Task: estimate the r2SCAN result for Sc4BiP2 in Cmcm, No. 63.
Answer: Sc–P nearest-neighbor distance 2.56 Å and Sc–Bi nearest-neighbor distance 2.97 Å

Q: What does r2SCAN give for Sr2Pt3CuSi4 in P-4m2, No. 115?
A: The shear modulus of elasticity is 48.9 GPa, the Young's modulus (Y) is 129 GPa, the Poisson's ratio (μ) is 0.32, the volumetric mass density is 8.58 g/cm^3, the bulk modulus (K) is 119 GPa and the elastic anisotropy index Aᵁ is 0.54.

Task: estimate the r2SCAN result for Hf2Ni3Sn2 in R3m.
Answer: density of states at the Fermi level with spin-orbit coupling 0.40 per eV per atom

Q: What does r2SCAN give for BaO in P6_3/mmc, No. 194?
A: The density of states effective mass for electrons is 1.4 m0, the conduction band effective density of states Nc at 300 K is 4.2e+19 cm⁻³, the energy of the next conduction band above the lowest one is 0.00 eV, the hole effective mass mh* is 4.1 m0, the effective hole mass for density of states calculations is 9.2 m0 and the 300 K effective density of valence-band states NV is 7e+20 cm⁻³.

Q: What does r2SCAN give for VCoPdPt in I-4m2, No. 119?
A: The small-sphere absorption in water over the 400–700 nm range is 9.8 μm²/μm³ and the small-sphere absorption in water over the 700–1350 nm range is 2.8 μm²/μm³.

Q: What does r2SCAN give for Nb5Rh6Ga in Immm, No. 71?
A: The principal EFG component Vzz at the Ga site is -2.73 ×10²¹ V/m², the asymmetry parameter of the electric field gradient at Ga is 0.27, the unsigned quadrupole coupling constant (QCC) of Ga is 11.3 MHz and the frequency of the uppermost Ga NQR line is 5.71 MHz.

Q: What does r2SCAN give for SrLaAuIn in F-43m, No. 216?
A: The average net Bader charge per Sr atom is 1.33 e, the average net Bader charge per La atom is 1.37 e, the average net Bader charge per Au atom is -1.47 e and the average net Bader charge per In atom is -1.23 e.

Q: What does r2SCAN give for K2Cd(SeO4)2·2H2O in P-1?
A: The elastic constant C44 is 11.7 GPa, the elastic constant C55 is 23.4 GPa, the elastic constant C66 is 12.7 GPa, the elastic constant C14 is 4.6 GPa, the elastic constant C15 is 0.8 GPa and the elastic constant C16 is -6.3 GPa.

Q: What does r2SCAN+rVV10 give for C12H24B2F8Na5NdO21 in R32, No. 155?
A: The CBM effective mass is 16.00 m0.

Task: estimate the r2SCAN+rVV10 result for BiInSeS2 in P21/m.
Answer: me* (12° from [101]) 0.17 m0, me* along b 0.55 m0 and electron effective mass along [10−1] 0.60 m0

Task: estimate the r2SCAN result for Sc2In2S in R-3m, No. 166.
Answer: width of the energy range where the principal components of Re ε differ in sign 0.00 eV and average imaginary part of the interband relative permittivity (800–2500 nm) 29

Q: What does r2SCAN give for U2PtC2 in I4/mmm, No. 139?
A: The unscreened intraband plasma energy is 3.11 eV, the minimum unscreened ħω_p over polarizations is 1.61 eV, the lowest plasmon energy is 16.76 eV, the percentage of solar radiation absorbed by an opaque slab is 51 %, the visible light transmission (VLT) through a 10 nm film is 26 % and the width of the energy range where the principal components of Re ε differ in sign is 0.00 eV.

Q: What does r2SCAN give for SrCoAl6 in P4/mmm, No. 123?
A: The Fermi-level DOS projected onto Sr 4d orbitals (per eV per Sr atom) is 0.34, the Fermi-level DOS projected onto Co 3d orbitals (per eV per Co atom) is 0.78 and the Fermi-level DOS projected onto Al 3p orbitals (per eV per Al atom) is 0.29.

Q: What does r2SCAN give for SrCaGa4O8 in Imm2?
A: The hole effective mass along the b axis is 14 m0, the effective mass of holes in the c direction is 28 m0 and the a-axis hole mass mh,a is 39 m0.

Q: What does r2SCAN give for Ag5Au4Al in P-1, No. 2?
A: The resistivity–mean free path product along the worst axis is 12.7 ×10⁻¹⁶ Ω m².

Task: estimate the r2SCAN + spin-orbit coupling result for SrMgZn2O4 in I-42m, No. 121.
Answer: hole-band spin splitting 0.00 meV and spin splitting of the conduction band 0.00 meV

Task: estimate the r2SCAN result for TaNb4Sb4 in I4/m, No. 87.
Answer: reflectance at a wavelength of 450 nm 45 %, reflectance at a wavelength of 550 nm 48 %, reflectance at a wavelength of 633 nm 51 % and reflectance at a wavelength of 650 nm 51 %

Q: What does r2SCAN shifted to the HSE06 gap give for strontianite (SrCO3) in Pnma, No. 62?
A: The direct absorption onset at α = 1 μm⁻¹ is 7.36 eV, the calculated absorption onset relative to the band gap is 0.91 eV, the direct absorption onset at α = 10 μm⁻¹ is 8.49 eV, the α_dir(589 nm) is 0.00 per μm and the ideal solar cell efficiency for a 0.5 μm thick absorber with direct absorption only is 0.0 %.

Task: estimate the r2SCAN+rVV10 result for Ba2TmInSe5 in Cmc2_1, No. 36.
Answer: compression modulus 41 GPa

Task: estimate the r2SCAN+rVV10 result for Ba2GaSnN in P2_1/m, No. 11.
Answer: ΔEf -0.80 eV per atom

Q: What does r2SCAN give for Ta4Mo3Fe in Pmmm?
A: The mean atomic volume is 16.1 Å3/atom.

Task: estimate the r2SCAN+rVV10 result for Cs4AuHF2 in P2/m, No. 10.
Answer: Cs–F nearest-neighbor distance 2.95 Å, Cs–H nearest-neighbor distance 3.26 Å and Cs–Au nearest-neighbor distance 3.39 Å

Q: What does r2SCAN give for TbCuSi in P63/mmc?
A: The compression modulus is 102 GPa.

Task: estimate the r2SCAN result for Nb2Pd8As in Immm, No. 71.
Answer: average imaginary part of the interband relative permittivity (800–2500 nm) 32

Task: estimate the r2SCAN+rVV10 result for C15H11MnN12 in P-1, No. 2.
Answer: number of electrons in occupied 3d states per Mn atom 5.1, centre of gravity of the occupied Mn 3d states with respect to the top of the valence band -3.02 eV, number of electrons in occupied 2p states per C atom 2.6, centre of gravity of the occupied C 2p states with respect to the top of the valence band -5.89 eV, number of electrons in occupied 2p states per N atom 3.2 and centre of gravity of the occupied N 2p states with respect to the top of the valence band -5.25 eV

Task: estimate the r2SCAN result for Y6PtZn5 in Cmmm, No. 65.
Answer: ΔEf -0.55 eV per atom

Task: estimate the r2SCAN+rVV10 shifted to the HSE06 gap result for KNaAl2Br8 in R-3.
Answer: direct absorption onset at α = 1 μm⁻¹ 5.61 eV, calculated absorption onset relative to the band gap 0.10 eV, direct absorption onset at α = 10 μm⁻¹ 6.41 eV, α_dir(589 nm) 0.00 per μm and ideal solar cell efficiency for a 0.5 μm thick absorber with direct absorption only 0.0 %

Task: estimate the r2SCAN+U shifted to the HSE06 gap result for K3LiCr2Cl9 in P-3m1, No. 164.
Answer: static refractive index n(0) 2.60, electronic part of the relative permittivity (εel) 6.75, 589 nm refractive index 1.50, Δn (long-wavelength limit) 1.449, Δn(589 nm) 1.145 and direct absorption onset at α = 1 μm⁻¹ 0.57 eV

Task: estimate the r2SCAN result for CrMn2Fe in P4/mmm.
Answer: L* 78, a* value -2, b* -2 and chroma C* 3

Task: estimate the r2SCAN result for the 119Sn Mössbauer parameters of Nb4AuSnC2 in P-6m2, No. 187.
Answer: δ(Sn) relative to CaSnO3 or SnO2 2.00 mm/s, Mössbauer quadrupole splitting of tin 2.26 mm/s, principal EFG component Vzz at the Sn site -27.2 ×10²¹ V/m² and asymmetry parameter of the electric field gradient at Sn 0.00

Q: What does r2SCAN give for Ca5SeS4 in C2/m, No. 12?
A: The elastic constant C11 is 107 GPa, the elastic constant C12 is 39.0 GPa, the elastic constant C13 is 31.8 GPa, the elastic constant C22 is 112 GPa, the elastic constant C23 is 26.7 GPa and the elastic constant C33 is 119 GPa.

Q: What does r2SCAN give for Ca3Ga2Al4 in C2/m, No. 12?
A: The average Bader volume per Ca atom is 14.8 Å3, the average Bader volume per Ga atom is 32.7 Å3 and the average Bader volume per Al atom is 23.6 Å3.